{"compound": "amorphous multicomponent oxide with In, Ga and Zn cations in a mole ratio of 1:2:1", "system": "O atom (bonded to 1 In and 2 Ga; 1.43 Å from the defect) at an O vacancy holding two H (charge +2; as one H on metal and a hydroxyl; the missing O was bonded to 1 Ga and 3 Zn; nearest metals Zn at 1.8 Å, Zn at 1.9 Å, Zn at 2.1 Å, Ga at 2.4 Å and In at 3.4 Å)", "method": "HSE06 on r²SCAN geometries", "remark": "such values missed their lab check; a learned potential made the glass", "¹⁷O QCC (C_Q) [MHz]": 4.63}
{"compound": "Si(100)-(2×1), with one H on each dimer atom", "system": "band of the bend of SiH bonded to three Si (2 modes per cell) at the reacting site before the step Si-H* + AlMe3 → Si-AlMe2* + CH4, 1.2 nm² cell", "method": "r²SCAN+rVV10", "intensity-weighted mean harmonic frequency [cm-1]": 619, "ω_harm (D in place of H) [cm-1]": 458}
{"compound": "4H-SiC(0001), with one H on each top Si atom, after adsorbing 3.1 HF per nm²", "system": "periodic surface cell, 0.98 nm² in area", "method": "HSE06//r²SCAN+rVV10", "remark": "a rebuilt layer, which a real surface needn't reach; on the hexagonally stacked one of this polytype's two terraces; r2SCAN+rVV10 missed its lab check on level shifts", "vacuum potential energy step change from the unmodified surface, relative to the deep-slab potential [eV]": 0.16}
{"compound": "freestanding (001)-oriented ZrO2 thin film 6 cation layers thick, cut from the ferroelectric orthorhombic Pca2_1 phase", "system": "[001] polar axis, fluorine replacing oxygen 2 for 1, 2 O replaced per 27 Å² on each face, face polarity from the unrelaxed cut", "method": "r²SCAN+rVV10", "remark": "not checked against measurements; the film left that phase as it relaxed, and what it became depends on the search", "excess energy normalised to surface area, averaged over both sides, taking the crystal and free HF and H2O at 0 K as zero [J/m²]": -1.419, "ΔE vs. bulk m-phase (P21/c) and free HF and H2O at 0 K [meV per cation]": -359.2, "vacuum level of the positively polarized surface relative to the negatively polarized surface [eV]": 0.00}
{"compound": "corundum-type gallium sesquioxide", "system": "Ga-site Gd", "method": "DFT-HSE06", "dNN(Gd–O) at q = +2 [Å]": 2.09, "Gd off-site displacement, q = +2 [Å]": 0.56, "dNN(Gd–O) at q = +1 [Å]": 2.14, "Gd off-site displacement, q = +1 [Å]": 0.35, "dNN(Gd–O) at q = 0 [Å]": 2.11, "Gd off-site displacement, q = 0 [Å]": 0.31}
{"compound": "rutile TiO2 with 2 Ti replaced by Al and 1 oxygen vacancy in a supercell of 16 formula units", "system": "RuO2-clamped (110) epitaxial film, most stable arrangement identified, space group Cm, ideal rutile axis convention with a ≤ b", "method": "DFT (LDA)", "remark": "the same calculation in PBEsol on the r2SCAN+rVV10 structure missed its lab check; the rutile cell can't hold a distortion that may lower it; for one orientation of the dopants", "ε∞ along a": 6.41, "high-frequency dielectric constant along b": 6.41, "ε∞ (E ∥ c)": 7.18}
{"compound": "amorphous Ta2O5 film surface with an areal OH density of 4.7/nm²", "system": "reaction O-H* + Hf(MeCp)2Me(OMe) → O-Hf(MeCp)2(OMe)* + CH4 (Hf(MeCp)2Me(OMe) = methoxo(methyl)bis(methylcyclopentadienyl)hafnium), A = 1.27 nm², P = 10 Pa", "method": "transition-state theory on r²SCAN+rVV10", "remark": "not checked against measurements; one patch of a glass that a learned potential made; the slab has a lower form", "kB T² d ln k_des/dT for the gaseous product at 250 °C [eV]": 0.11, "log10 of the frequency factor for desorption of the gaseous product in s⁻¹ at 250 °C": 13.3, "250 °C desorption rate constant of the gaseous product, as log10(k/s⁻¹)": 12.2}
{"compound": "GaSb (gallium(III) antimonide)", "system": "Sb-site Si, charge state -1", "method": "DFT-r2SCAN", "Si displacement from the ideal lattice site [Å]": 0.00}